Computed values

Task: estimate the r2SCAN+U result for BaFe2O4 (Cc).
Answer: crystallographic density D_x 4.37 g/cc
In the lab, BaFe2O4 (hexagonal, P63/mmc) shows a density of 4.78 g/cm³ (298 K, X-ray).

Q: What does r²SCAN give for Ti3Cd5B4 (No. 187)?
A: The crystallographic density D_x is 7.25 g/cc, the energy relative to the most stable decomposition products is 9 meV per atom, the cohesive energy of the solid is 4.25 eV per atom and the density of states at the Fermi energy is 0.25 per eV per atom.